First-principles data

* Zn on the Cu site at the (112)[1$\bar{1}$0] symmetric tilt grain boundary in θ-CuAl$_2$, area per solute atom of 0.83 nm²: RPBE (remark: not checked against measurements) lowest segregation energy, referenced to a substitutional site in bulk CuAl$_2$ (negative values favour segregation) -0.13 eV